Simulation summary

We ran DFT-r2SCAN on cubic SnCuIrSc in F-43m, cubic and found that its unscreened plasma energy of free electrons is 4.84 eV, its lowest plasmon is 1.20 eV, its width of clear window above plasmon is 0.00 eV, its sunlight absorbed by an opaque piece is 48 %, its daylight through a 10 nm film is 31 % and its mean interband ε2 from 800 to 2500 nm is 12.
When orthorhombic GaPdLa in Pnma, orthorhombic is calculated with DFT-r2SCAN, the unscreened plasma energy of free electrons is 2.72 eV, the least unscreened plasma energy over polarisations is 2.47 eV, the lowest plasmon is 12.56 eV, the plasmonic quality −ε1/ε2 at 633 nm is 0.13, the sunlight absorbed by an opaque piece is 41 % and the daylight through a 10 nm film is 29 %.